Simulation summary

Hf3Zr3C2N4 (Pm, no. 6)
functional: revTPSS
DOS within ~0.4 eV of E_F: 0.269 states/eV per atom

beta-NiS, (11-20) surface plane, 4.7 Å thick film
functional: optB86b-vdW
remark: doubtful: it includes the strain energy of another functional's geometry
surface energy γ: 0.97 J/m²

Y2O3 (R-3c, no. 167), (0001) surface plane, 5.0 Å thick film
functional: HSE06@PBE
electron affinity: 1.07 eV
measured: Y2O3 (Ia-3): electron affinity = 1.84 eV

CaN2 (I4/mmm), (100) surface, 7.2 Å film
functional: PBE+D3
DOS within ~0.2 eV of E_F: 0.475 states/eV per atom

NiIrGeSi (Pmm2, no. 25)
functional: RPBE
DOS within ~0.4 eV of E_F: 0.319 states/eV per atom

GaAl2PAs2 (Imm2), (100) surface, 8.0 Å film
functional: DFT (PBE)
electron affinity: 4.14 eV

YAgTe2 (P-421m, no. 113)
functional: DFT (PBEsol)
calculated bandgap energy: 0.84 eV

CoPd (C2/m, no. 12), (100) surface plane, 17.4 Å thick film
functional: DFT (PBE)
net magnetization: 1.12 μB per atom

PtNiGeSi (P21), (100) surface, 4.9 Å film
functional: DFT (PBE)
WF: 4.67 eV

Sb2Se3 (Pnma), sheet, 1 layer
functional: PBE+D3(BJ)
cleavage energy: 0.55 J/m²

InGaN2 (P3m1, no. 156), (11-20) surface plane, 6.6 Å thick film
functional: DFT (PBEsol)
electron affinity: 4.51 eV

SbVC2 (R3m, no. 160), 2D sheet, 1L nanosheet
functional: PBE+D2
remark: doubtful
IP: 5.89 eV